Calculated properties

At the PBEsol level, wurtzite-type GaN with gadolinium substituted on 41.7% of the cation sites (stress-free, one quasi-random Ga28Gd20N48 cell) (remark: the same calculation in r2SCAN+rVV10 missed its lab check) shows an optical permittivity perpendicular to c of 7.01 and an optical permittivity along c of 7.04. At the ωB97M-V//ωB97X-D3(BJ) level, cleavage of the GaH2(AsH3)–H bond in gas-phase GaH3(AsH3) (remark: not checked against measurements) shows a bond dissociation energy at 0 K of 3.45 eV. At the ωB97M-V//ωB97X-D3(BJ) level, the unimolecular decomposition of gaseous Nb(SH)⁺ to SH⁺ and atomic niobium (remark: not checked against measurements) shows a dissociation energy at 0 K of 6.99 eV. At the r2SCAN+rVV10 level, a substrate-free HfO2 film 6 cation layers thick, cut parallel to the (010) plane of the monoclinic P21/c crystal (2×1 cell, bare) (remark: not checked against measurements) shows a surface stress along the cell's 10.17 Å edge (positive if tensile) of 0.90 N/m, a surface stress perpendicular to the cell's 10.17 Å edge (positive if tensile) of 5.22 N/m and a magnitude of the shear surface stress along the cell's 10.17 Å edge of 0.34 N/m. At the PBE0-D3(BJ) level, the gas-phase reaction W(iBu)F5 → WF5 + iBu shows a W-C distance to the leaving ligand in the reactant of 2.106 Å, a total Wiberg-Mayer bond order to the leaving ligand of 0.90, a relaxed force constant of the bond that breaks of 203 N/m, a Bader charge on the leaving ligand in the reactant of -0.15 e and an electronic dissociation energy to unrelaxed fragments of 300 kJ/mol. At the LDA level, monoclinic ZrO2, space group P21/c, doped with aluminum (12.5% of cation sites) and containing 3.12% compensating oxygen vacancies (stress-free, one quasi-random Zr28Al4O62 cell) (remark: not checked against measurements) shows a calculated band gap (counting any defect levels) of 3.65 eV. At the PBE0-D3(BJ)//ωB97X-D3(BJ) level, the gas-phase dissociation SiH2(SiMe3) → SiH2 + SiMe3 (remark: not checked against measurements) shows a bond dissociation energy at 0 K of 2.72 eV. According to HSE06 ΔSCF on r2SCAN geometries, a metal with a share of the trapped electrons at an O vacancy (charge 0) in low-density amorphous InGaZnO4 (5.24 g/cm³) (remark: not checked against measurements; a learned potential made the glass; some sites aren't minima in HSE06; some sites include a lasting rearrangement of the glass) has a core-level Zn 2p binding-energy shift (relative to its element's mean in the defect-free film, highest of 15 sites where that is Zn) of 0.65 eV, a scatter (1σ) of the core-level Zn 2p binding-energy shift (over 15 sites where that is Zn) of 0.37 eV, a core-level Zn 2p binding-energy shift (relative to its element's mean in the defect-free film, mean over the 6 sites where it's bonded to 2 O) of 0.33 eV and a core-level Zn 2p binding-energy shift (relative to its element's mean in the defect-free film, mean over the 8 sites where it's bonded to 3 O) of -0.13 eV. According to PBEsol + transition-state theory with r2SCAN vibrations, cobalt disilicide (CoSi2) [Fm-3m] (0.2 at.% excess Co) (remark: the same calculation in r2SCAN missed its lab check on diffusion in compounds; a lower path may exist) has a Arrhenius activation energy at 300 °C of the net-transport (not tracer) diffusivity of Si of 3.95 eV. At the optB88-vdW//rev-vdW-DF2 level, the reaction chain-C6* → CCCC* + C2* on Si-terminated tetragonal MoSi2(112) (chain-C6: a chain of bare carbon atoms) (remark: the same calculation in rev-vdW-DF2 missed its lab check) shows an activation barrier from the adsorbed reactant of 2.33 eV. According to r2SCAN-D4//ωB97X-D3(BJ), the gas-phase ion-pair formation e⁻ + SiH2I2 → SiH2I⁺ + I⁻ + e⁻ (remark: not checked against measurements) has a thermochemical threshold energy at 0 K of 7.75 eV. According to r2SCAN+rVV10, a free-standing SnO2(100) thin film (rutile, P42/mnm, 2 cation layers) (bare) (remark: not checked against measurements) has a mean bond length in cation layer 1 (counted from the surface, mean of both faces) of 2.047 Å. According to r2SCAN, zinc- and germanium-codoped wurtzite AlN, with 12.5% and 12.5% of cation sites occupied, respectively (stress-free, one quasi-random Al36Zn6Ge6N48 cell) has a static permittivity perpendicular to c (at fixed strain) of 8.53 and a static permittivity along c (at fixed strain) of 9.80. At the r2SCAN level, an O atom (bonded to 2 In and 1 Ga; 3.73 Å from the defect) at an O vacancy (charge 0; the missing O was bonded to 2 In and 1 Ga; nearest metals Ga at 1.6 Å, In at 1.9 Å, In at 2.6 Å, Zn at 2.7 Å and Zn at 2.9 Å) in amorphous In-Ga-Zn oxide (In:Ga:Zn = 2:1:1) (remark: not checked against measurements; a learned potential made the glass; with the core hole its sign may differ) shows an initial-state O 1s binding-energy shift (relative to its element's mean in the defect-free film) of 0.21 eV and an initial-state O 1s binding-energy shift (relative to the same atom without the defect) of 0.05 eV. According to DD-PBE0, the self-trapped-hole peroxide state (q = +2) in a-In-Ga-Zn-O with In:Ga:Zn = 10:1:1 (on atoms within a few Å of an O site at the top of the valence band, originally bonded to Zn at 1.99 Å, In at 2.00 Å, In at 2.05 Å) (remark: a learned potential made the glass; not checked against measurements, and a related check on crystals missed; a single hole may be bound too weakly; one site in one model; includes a lasting rearrangement of the glass; a lower form of another sort isn't counted) has an effective correlation energy U of -0.75 eV. According to RPBE on rescaled r2SCAN geometries, a nitrogen interstitial defect (N_{i}) in platinum (Pt) [Fm-3m] (most stable site, N next to 4 Pt, N taken from N2 gas) (remark: the same calculation in r2SCAN missed its lab check on heats of solution; run without spin, though r2SCAN would give the crystal moments) has a solution energy (without zero-point energy) of 2.29 eV and a solution energy (with zero-point energy from r2SCAN) of 2.34 eV. At the r2SCAN level, a hydrogen interstitial defect (H_{i}) in hexagonal lanthanum(III) oxide [P-3m1] (charge +1, Cs symmetry, local vibrational mode: the highest of 3, mainly a stretch of O-H) (remark: the structure may be metastable in r2SCAN) shows a share of the mode's kinetic energy (on the defect's H) of 0.94, a share of the mode's kinetic energy (on an O 0.97 Å from the defect's H) of 0.06 and an angle of the motion from the c axis (for the defect's H) of 35 degrees. According to r2SCAN with HSE06 band edges, a sodium atom occupying a carbon lattice site (NaC) in 4H-silicon carbide [P6_3mc] (on the 2b site with 4 Si neighbours at a mean 1.88 Å) (remark: a lower state may be missing; such peaks were too low in GaN) has an emission peak if radiative (hole capture at charge +1) of 1.32 eV. According to r2SCAN + T-matrix, a sodium substitutional (NaC) in carbon (C) [Fd-3m] (charge +1, 2 unpaired electrons) (remark: not checked against measurements; leaves out scattering by the defect's spin or reorientation; rough, as its spin state depends on the k-points) has a resonant phonon-scattering frequency of 6.2 THz. According to PBEsol, polar orthorhombic (Pca21) ZrO2 with Be on 3.12% of the cation sites and compensating vacancies on 1.56% of the O sites ((111) film at 0% biaxial strain, one quasi-random Zr31BeO63 cell, single domain, axis 1 the long one and 3 along the polarization as counted from fluorite) (remark: not checked against measurements; functionals disagree widely) has a piezoelectric constant e33 of -2.92 C/m². At the r2SCAN level, B impurity at the (10-11) symmetric tilt boundary with [1-210] tilt axis in hexagonal close-packed Ru (one solute atom per 0.66 nm²) (remark: not checked against measurements) shows a free-surface segregation energy from an interstitial site in bulk Ru (negative if bound) (solute at its most stable site on either fracture surface) of -2.28 eV. According to rev-vdW-DF2, the reaction Al(CH3CH(CH2)CH3)Cl* → AlCl* + CH3CH(CH2)CH3* on Al/Rh-terminated RhAl(110) has a Al-C distance in the transition state (breaking bond) of 2.65 Å, a magnitude of the transition state's imaginary frequency (rigid slab) of 130 cm-1, a net Bader charge on the adsorbate in the transition state of 0.31 e and a zero-point correction to the forward barrier of -0.07 eV. According to ωB97M-V//r2SCAN+rVV10, CF3/α-cristobalite SiO2(101), single-silanol density 4.9 nm⁻² (coverage 0.61 per nm², intact) (remark: the same calculation in r2SCAN+rVV10 missed its lab check; at best metastable, as a reacted form is lower in r2SCAN+rVV10) has an adsorption energy (negative if bound) of -0.25 eV. According to B2GP-PLYP-D3(BJ)//ωB97X-D3(BJ), the gas-phase dissociative electron attachment e⁻ + Ta(vinyl)F4 → TaF4 + C2H3⁻ (remark: not checked against measurements) has a thermochemical threshold energy at 0 K of 2.88 eV.